Calculated properties

Mg$_{2}$PdSn$_{2}$ in I4$_{1}$/amd, #141, (001) face, 9.8 Å thin film by PBEsol (remark: doubtful) -> DOS within ~0.2 eV of E$_{F}$ 0.448 states/eV per atom
CaCoSb2 in P4/nmm by vdW-DF -> DOS within ~0.2 eV of E$_{F}$ 0.493 states/eV per atom, degree of spin polarisation around E$_{F}$ 10.54 %, highest spin magnetic moment among all atomic sites 0.616 μ_B
TaW$_{2}$Mo$_{8}$ in C2/m, #12, (110) face, 12.4 Å thin film by r²SCAN+SOC -> DOS within ~0.2 eV of E$_{F}$ 0.673 states/eV per atom
TiNb in Pm-3m, (110) surface, 4.6 Å film by MS0 -> DOS within ~0.2 eV of E$_{F}$ 1.516 states/eV per atom
HfNbN$_{2}$ in Pbcm, #57, (010) face, 10.5 Å thin film by HSE06 -> DOS within ~0.2 eV of E$_{F}$ 0.235 states/eV per atom
Ba$_{2}$ScO$_{4}$ in I4/mmm, #139, (001) face, 13.2 Å thin film by r²SCAN+rVV10 -> DOS within ~0.2 eV of E$_{F}$ 1.213 states/eV per atom
ordered Sc$_{0.6}$Ga$_{0.4}$N, (001) surface slab, ≈8-Å-thick layer, film plane {110} in the underlying cubic frame, outermost N exchanged for As by r2SCAN -> DOS within ~0.2 eV of E$_{F}$ 0.257 states/eV per atom
SrMgPtGa2 in Imm2, (100) surface, 6.5 Å film by HSE03 -> DOS within ~0.2 eV of E$_{F}$ 0.530 states/eV per atom
Co$_{2}$ZnSi, (110) surface slab, around 11 Å in thickness, indices relative to the ordered structure's axes, outermost Co exchanged for Ir by PBEsol -> DOS within ~0.2 eV of E$_{F}$ 0.545 states/eV per atom
CaSn$_{2}$Bi$_{2}$ in R$\bar{3}$m, #166, (10$\bar{1}$1) face, 11.6 Å thin film by LDA -> DOS within ~0.2 eV of E$_{F}$ 0.467 states/eV per atom
Pt2Zn4AlSi, (11-20) film, about 10 Å thick (on the ordered crystal's own axes) by PBEsol (remark: doubtful) -> DOS within ~0.2 eV of E$_{F}$ 0.270 states/eV per atom
Pt8Te in I4/mmm, (001) surface, 4.0 Å film by HSE06 (remark: doubtful) -> DOS within ~0.2 eV of E$_{F}$ 0.874 states/eV per atom
Rh$_{4}$Pt$_{5}$Zn in P4/mmm, #123, (110) face, 7.7 Å thin film by TM -> DOS within ~0.2 eV of E$_{F}$ 1.562 states/eV per atom
Ta$_{4}$Mo in I4/m, #87, (100) face, 14.6 Å thin film by PBEsol -> DOS within ~0.2 eV of E$_{F}$ 0.985 states/eV per atom
tetragonal VIr, (101) face, 17.4 Å thin film by r²SCAN+D3(BJ)-ATM -> DOS within ~0.2 eV of E$_{F}$ 0.663 states/eV per atom
CaHf2Ir2 in I4/mmm, (100) surface, 4.4 Å film by r2SCAN (remark: doubtful) -> DOS within ~0.2 eV of E$_{F}$ 0.878 states/eV per atom
NbW4S10 in Cm, sheet, 2 layers by rev-vdW-DF2 -> DOS within ~0.2 eV of E$_{F}$ 0.256 states/eV per atom
Nb4W2Mo3 in P-3m1, (11-20) surface, 6.8 Å film by HISS -> DOS within ~0.2 eV of E$_{F}$ 0.716 states/eV per atom
Ti$_{3}$Ru in Fm$\bar{3}$m, #225 by PBEsol -> DOS within ~0.2 eV of E$_{F}$ 1.658 states/eV per atom, mean Fermi velocity ⟨v$_{F}$⟩ 3.058 10⁵ m/s, degree of spin polarisation around E$_{F}$ -6.57 %, VRH shear modulus G 44.14 GPa, Young's modulus (Voigt–Reuss–Hill average) 120.1 GPa, elastic constant C$_{11}$ 209.0 GPa
FeB-type TiSi in Pnma, (110) surface, 9.5 Å film by vdW-DF-cx -> DOS within ~0.2 eV of E$_{F}$ 0.569 states/eV per atom
Ti$_{6}$Ga$_{2}$As in P$\bar{6}$2m, #189 by rMS-RPBEl -> DOS within ~0.2 eV of E$_{F}$ 0.767 states/eV per atom
SrPd$_{4}$Si$_{4}$ in I4/m, #87 by optB86b-vdW -> DOS within ~0.2 eV of E$_{F}$ 0.238 states/eV per atom
TaVSi in Pnma, #62, (001) face, 7.8 Å thin film by r2SCAN -> DOS within ~0.2 eV of E$_{F}$ 0.646 states/eV per atom
Ni$_{2}$AuCu in P4mm, #99, (110) face, 5.7 Å thin film by HSEsol -> DOS within ~0.2 eV of E$_{F}$ 0.249 states/eV per atom, degree of spin polarisation around E$_{F}$ -1.00 %, highest spin magnetic moment among all atomic sites 1.016 μ_B
Co$_{2}$Ni$_{3}$ in I4/mmm, #139 by HSEsol (remark: doubtful: the cells may be in different spin or electronic states, so their differences needn't come from the stated change) -> DOS within ~0.2 eV of E$_{F}$ 0.396 states/eV per atom, degree of spin polarisation around E$_{F}$ -48.63 %
TaNi6Cu5 in P2/m, (001) surface, 18.4 Å film by r²SCAN+rVV10 -> DOS within ~0.2 eV of E$_{F}$ 0.551 states/eV per atom
TiPt$_{2}$Al$_{4}$ in R$\bar{3}$m, #166, (0001) face, 13.8 Å thin film by PBEsol -> DOS within ~0.2 eV of E$_{F}$ 0.612 states/eV per atom, degree of spin polarisation around E$_{F}$ 43.37 %, highest spin magnetic moment among all atomic sites 0.333 μ_B
Y$_{3}$Sb$_{2}$Se in P$\bar{3}$m1, #164 by PBEsol -> DOS within ~0.2 eV of E$_{F}$ 0.309 states/eV per atom, VRH shear modulus G 42.04 GPa, Young's modulus (Voigt–Reuss–Hill average) 105.2 GPa, elastic constant C$_{11}$ 122.1 GPa, elastic constant C$_{12}$ 35.24 GPa, elastic constant C$_{13}$ 53.63 GPa
Zn$_{2}$In$_{3}$, (100) surface slab, about 11 Å thick, with gallium in place of the outermost indium by r2SCAN (remark: doubtful) -> DOS within ~0.2 eV of E$_{F}$ 0.434 states/eV per atom
CoNiAl6 in R3m by r2SCAN -> DOS within ~0.2 eV of E$_{F}$ 0.481 states/eV per atom, degree of spin polarisation around E$_{F}$ -25.16 %, highest spin magnetic moment among all atomic sites 1.777 μ_B
Mg$_{3}$Ga$_{2}$Al, (010) surface slab, ~7 Å thick ({001} of the parent tetragonal lattice), outermost Mg replaced by Cd by PBEsol -> DOS within ~0.2 eV of E$_{F}$ 0.451 states/eV per atom
NiAlP in F$\bar{4}$3m, #216, (110) face, 15.4 Å thin film by HSE06 -> DOS within ~0.2 eV of E$_{F}$ 0.110 states/eV per atom